Cl atom transfer from adsorbed AlClF2 to the Al-terminated Ni2Al3(10-11) surface, leaving AlF2* by rev-vdW-DF2 -> Al-Cl distance in the transition state (breaking bond) 3.69 Å, magnitude of the transition state's imaginary frequency (rigid slab) 51 cm-1, net Bader charge on the adsorbate in the transition state -1.60 e, zero-point correction to the forward barrier -0.02 eV